compound, system, theory, remark, result
trimethylsilylated α-cristobalite SiO2(101) with 2.4 OSiMe3 and 2.4 OH per nm², "etch step (*O)Si(CH3)3 + HCl(g) → *OH + SiCl(CH3)3(g) (HCl breaking the last Si-O back bond), 1.63 nm² supercell", transition-state theory on RPBE//r²SCAN+rVV10, r2SCAN+rVV10 missed its lab check on barriers, "log10 of the rate per vacant site in s⁻¹ for barrier crossing from the gas phase, 1 Torr and 25 °C -30.8; log10 of the rate per vacant site in s⁻¹ for barrier crossing from the gas phase, 1 Torr and 250 °C -16.7; log10 of the rate per vacant site in s⁻¹ for barrier crossing from the gas phase, 1 Torr and 600 °C -9.1"
"strained Si0.5Ge0.5(001)-(2×1):H, lattice-matched in plane to Si (−2.0%), with the reaction site excluded from the H coverage", "reaction Si2H6(g) → SiH3* + SiH3* (dissociative adsorption) at the two atoms of one dimer (bare Si and bare Si), 2.36 nm² supercell", transition-state theory on HSE06-D3(BJ)//r²SCAN+rVV10, r2SCAN+rVV10 missed its lab check on barriers; a lower path may exist; one random arrangement of the alloy, "log₁₀ of the rate of crossing the barrier from the gas, per free site, in s⁻¹, at p = 1 Torr and T = 400 °C 1.2; log₁₀ of the rate of crossing the barrier from the gas, per free site, in s⁻¹, at p = 1 Torr and T = 600 °C 1.3; log₁₀ of the rate of crossing the barrier from the gas, per free site, in s⁻¹, at p = 1 Torr and T = 800 °C 1.4; log₁₀ of the rate of crossing the barrier from the gas, per free site, in s⁻¹, at p = 1 Torr and T = 1000 °C 1.5; log10 of the rate constant in s⁻¹ from the adsorbed state at 400 °C 7.6; log10 of the rate constant in s⁻¹ from the adsorbed state at 600 °C 8.7"
clean Si(001)-(2×1) with one Sn substituted at the closest like top-layer site that is not bonded to the reaction site, "reaction Si2H6(g) → Si2H5* + H* (dissociative adsorption) at the two atoms of one dimer (bare Si and bare Si), 2.36 nm² supercell", transition-state theory on r²SCAN+rVV10, this method missed its lab check on barriers, "log₁₀ of the rate of crossing the barrier from the gas, per free site, in s⁻¹, at p = 1 Torr and T = 400 °C 3.8; log₁₀ of the rate of crossing the barrier from the gas, per free site, in s⁻¹, at p = 1 Torr and T = 600 °C 3.2; log₁₀ of the rate of crossing the barrier from the gas, per free site, in s⁻¹, at p = 1 Torr and T = 800 °C 2.9; log₁₀ of the rate of crossing the barrier from the gas, per free site, in s⁻¹, at p = 1 Torr and T = 1000 °C 2.7; log10 of the rate constant in s⁻¹ from the adsorbed state at 400 °C 10.1; log10 of the rate constant in s⁻¹ from the adsorbed state at 600 °C 10.4"
"Si(111), with one F on each top Si atom", "etch step (*Si)3Si• + SF4(g) → (*Si)3SiF + SF3(g) (the dangling bond taking F from SF4), 1.15 nm² cell", transition-state theory on rev-vdW-DF2//r²SCAN+rVV10, r2SCAN+rVV10 missed its lab check on barriers; semilocal DFT tends to lower or remove radicals' barriers, "log10 of the rate per vacant site in s⁻¹ for barrier crossing from the gas phase, 1 Torr and 250 °C 4.0; log10 of the rate per vacant site in s⁻¹ for barrier crossing from the gas phase, 1 Torr and 600 °C 3.4"
otherwise H-covered 4H-SiC(000-1) with bilayer steps, "reaction SiCl2(g) + CH3* → CH2(SiHCl2)* (insertion in a surface bond) at a surface Si atom at a step's edge, a neighbouring Si bears H, 2.62 nm² cell", transition-state theory on rev-vdW-DF2//r²SCAN+rVV10, not checked against measurements, "log₁₀ of the rate of crossing the barrier from the gas, per free site, in s⁻¹, at p = 1 Torr and T = 1100 °C -3.8; log₁₀ of the rate of crossing the barrier from the gas, per free site, in s⁻¹, at p = 1 Torr and T = 1350 °C -2.8; log₁₀ of the rate of crossing the barrier from the gas, per free site, in s⁻¹, at p = 1 Torr and T = 1600 °C -2.1; log10 of the rate constant in s⁻¹ from the adsorbed state at 1100 °C 5.1; log10 of the rate constant in s⁻¹ from the adsorbed state at 1350 °C 6.3; log10 of the rate constant in s⁻¹ from the adsorbed state at 1600 °C 7.1"
β-Si3N4(0001) with 6.0 NH2 and 6.0 NH per nm², "etch step (*N)2(*NH)Si(CH3) + H2O(g) → (*N)2Si(CH3)(OH)···*NH2 (H2O adding across the Si-N back bond (to *NH)), 1.50 nm² cell", transition-state theory on HSE06-D3(BJ)//r²SCAN+rVV10 with a ωB97M-V cluster correction, r2SCAN+rVV10 missed its lab check on barriers, "base-10 logarithm of the reaction rate in s⁻¹ per unoccupied site, starting from the gaseous reactant at 1 Torr and 25 °C -28.0; base-10 logarithm of the reaction rate in s⁻¹ per unoccupied site, starting from the gaseous reactant at 1 Torr and 250 °C -15.3; base-10 logarithm of the reaction rate in s⁻¹ per unoccupied site, starting from the gaseous reactant at 1 Torr and 600 °C -8.5; log10 of the rate constant in s⁻¹ for reaction from the adsorbed state at 25 °C -24.4; log10 of the rate constant in s⁻¹ for reaction from the adsorbed state at 250 °C -8.8; log10 of the rate constant in s⁻¹ for reaction from the adsorbed state at 600 °C -0.4"
Ge(111) surface with each topmost Ge atom bonded to one H atom, "etch step (*Ge)3GeH + H2O(g) → (*Ge)2GeH(OH) + *GeH (H2O breaking the Ge-Ge back bond), cell area 1.25 nm²", transition-state theory on HSE06-D3(BJ)//r²SCAN+rVV10 with a ωB97M-V cluster correction, r2SCAN+rVV10 missed its lab check on barriers, "base-10 logarithm of the reaction rate in s⁻¹ per unoccupied site, starting from the gaseous reactant at 1 Torr and 25 °C -31.0; base-10 logarithm of the reaction rate in s⁻¹ per unoccupied site, starting from the gaseous reactant at 1 Torr and 250 °C -16.6; base-10 logarithm of the reaction rate in s⁻¹ per unoccupied site, starting from the gaseous reactant at 1 Torr and 600 °C -8.8; log10 of the rate constant in s⁻¹ for reaction from the adsorbed state at 25 °C -24.7"
otherwise H-terminated InN(0001), "reaction In(CH3)3(g) + NH2* → NH(In(CH3)2)* + CH4(g) (exchange with a surface group; the two bonds swap partners) at a surface In atom, H on 3 of every 4 surface atoms, including a neighbouring In, 1.30 nm² slab cell", transition-state theory on rev-vdW-DF2//r²SCAN+rVV10, not checked against measurements; a lower path may exist; the surface rearranged as it relaxed, "log₁₀ of the rate of crossing the barrier from the gas, per free site, in s⁻¹, at p = 1 Torr and T = 400 °C -4.6; log₁₀ of the rate of crossing the barrier from the gas, per free site, in s⁻¹, at p = 1 Torr and T = 550 °C -3.8; log₁₀ of the rate of crossing the barrier from the gas, per free site, in s⁻¹, at p = 1 Torr and T = 700 °C -3.2; log10 of the rate constant in s⁻¹ from the adsorbed state at 400 °C 5.0; log10 of the rate constant in s⁻¹ from the adsorbed state at 550 °C 6.3; log10 of the rate constant in s⁻¹ from the adsorbed state at 700 °C 7.3"